r2SCAN+U gives Be<sub>4</sub>Co<sub>3</sub>Al<sub>5</sub>O<sub>16</sub> (space group Pm) a cell volume per atom of 8.1 A^3/atom. r2SCAN+rVV10 gives Cu(OH)Br (space group P2<sub>1</sub>/c) a maximum on-site magnetic moment of 0.60 Bohr magnetons, a magnetisation μ<sub>0M</sub> of 0.00 T and an energy advantage of parallel spin alignment over the best alternative arrangement of -3 meV per magnetic atom. r2SCANh gives PbTiTeO<sub>6</sub> (space group P-31c) a computed minimum direct band gap of 2.55 eV, a computed energy gap including spin-orbit interaction of 2.51 eV, a crystallographic density D<sub>x</sub> of 6.32 g/cm³ and a ΔE vs. competing phases of -21 meV atom⁻¹. r²SCAN predicts that dicobalt boride (space group P6<sub>2</sub>22) has a shear modulus of 102 GPa and a modulus of elasticity in tension of 273 GPa. r²SCAN predicts that Mg3B2N4 (space group I213) has a cell volume per atom of 12.6 A^3/atom. r²SCAN gives Zr<sub>2</sub>WRe<sub>3</sub> (space group P6<sub>3</sub>/mmc) a shear modulus of 68 GPa and a modulus of elasticity in tension of 187 GPa. r2SCAN+U predicts that MgNiMnO<sub>4</sub> (space group C2/c) has a B<sub>0</sub> of 144 GPa. r2SCAN+U gives Mn<sub>3</sub>WO<sub>6</sub> (space group Ia-3) a shear modulus of 60 GPa and a modulus of elasticity in tension of 158 GPa. r²SCAN predicts that FeNiSi (space group Pnma) has a shear modulus of 85 GPa and a modulus of elasticity in tension of 220 GPa. r²SCAN gives Fe4Rh3Ir9 (space group Pm-3n) a maximum on-site magnetic moment of 3.25 Bohr magnetons, a magnetisation μ<sub>0M</sub> of 0.00 T, a magnitude of the spin polarisation P at the Fermi energy of 0.00 % and an energy advantage of parallel spin alignment over the best alternative arrangement of -50 meV per magnetic atom. r²SCAN predicts that ZnGeSiO<sub>5</sub> (space group Pcca) has a net spin moment of 0.00 μ_B/atom. r²SCAN gives RuIrO<sub>3</sub> (space group R32) a crystallographic density D<sub>x</sub> of 10.58 g/cm³, a ΔE vs. competing phases of 306 meV atom⁻¹ and a cohesive energy E<sub>c</sub> of 5.09 eV atom⁻¹. r²SCAN gives BeMnF<sub>6</sub> (space group Imm2) a maximum on-site magnetic moment of 2.32 Bohr magnetons, a magnetisation μ<sub>0M</sub> of 0.00 T and an energy advantage of parallel spin alignment over the best alternative arrangement of -2 meV per magnetic atom. r²SCAN predicts that orthorhombic MnFeP (space group Pnma) has a cell volume per atom of 11.6 A^3/atom. r²SCAN gives Ti<sub>2</sub>RuO (space group P4/nmm) a net spin moment of 0.00 μ_B/atom. RPBE against the same mixture relaxed again gives Sc<sub>2</sub>Fe<sub>3</sub>Si<sub>3</sub> (space group P4/nmm) (compare: mixture) a RPBE reaction energy for formation from the competing phases of 48 meV atom⁻¹. r²SCAN gives AgZrNS (space group Pmmn) a formation energy of -1.23 eV atom⁻¹. r²SCAN gives W<sub>3</sub>In (space group Cmcm) a cell volume per atom of 18.6 A^3/atom. r²SCAN predicts that Tb<sub>2</sub>FeNiC<sub>2</sub> (space group P4<sub>2</sub>/mcm) (remark: 4f moments left out) has a maximum on-site magnetic moment of 1.82 Bohr magnetons, a magnetisation μ<sub>0M</sub> of 0.00 T and an energy advantage of parallel spin alignment over the best alternative arrangement of -89.5 meV per magnetic atom. HSE06 predicts that RaAu<sub>2</sub>S<sub>2</sub> (space group I4<sub>1</sub>/amd) has a computed VBM–CBM gap of 2.73 eV. r2SCAN+rVV10 gives Tl<sub>2</sub>Re<sub>3</sub>Cl<sub>18</sub> (space group P1) a maximum on-site magnetic moment of 1.52 Bohr magnetons, a magnetisation μ<sub>0M</sub> of 0.00 T and an energy advantage of parallel spin alignment over the best alternative arrangement of -63 meV per magnetic atom. r²SCAN predicts that BaFeRuGe2 (space group I-4m2) has a cell volume per atom of 21.1 A^3/atom. r²SCAN gives ZrRe4B5 (space group Cmcm) a B<sub>0</sub> of 310 GPa. the RPA on formation and cohesion (on r2SCAN's orbitals) gives VRe (space group Pm-3m) a ΔE<sub>f</sub>^RPA of -0.40 eV atom⁻¹.